First-principles data

| Compound | Method | Volume [Å³ per atom] |
|---|---|---|
| γ-MoC | SCAN | 10.3 |